DFT results

Formula & Case & Method & Remark & Result \\
\hline
2H-MoSe2 (P63/mmc) with Re on 4.17% of the Mo sites (6.7×10²⁰ cm⁻³) & bulk layered crystal, periodic array of neutral dopants, at the undoped r2SCAN+rVV10 lattice, no spin-orbit coupling & LAK on r2SCAN+rVV10 geometries & not checked against measurements & doping-induced shift of the lowest sublevel of the split conduction band edge (majority spin) -0.074 eV; fraction of the majority-spin conduction-band-edge spectral weight in the lowest of its split levels 68 %; shift of the second-lowest majority-spin component of the split CBM relative to the undoped CBM 0.004 eV; second-lowest split CB-edge level spectral weight, majority spin 25 % \\
chlorinated monoclinic HfO2(-111), with 2.3 terminal Cl and 6.9 bridging Cl per nm² & recoil ejection of HfCl from the surface, kick along the outward normal to the group HfCl as a whole, which has 5 Hf-O and 1 Hf-Cl bonds to the surface and whose Hf lies 2.30 Å below the highest atom, 1.31 nm² cell at 0 K, one trajectory after a recoil of 22.82 eV & r2SCAN molecular dynamics & - & potential energy gain after 109.73 fs 13.87 eV; potential energy gain after 139.9 fs 15.90 eV; potential energy gain after 172.9 fs 16.13 eV; potential energy gain after 211.9 fs 17.23 eV; potential energy gain after 259.9 fs 17.53 eV; potential energy gain after 307.9 fs 16.32 eV \\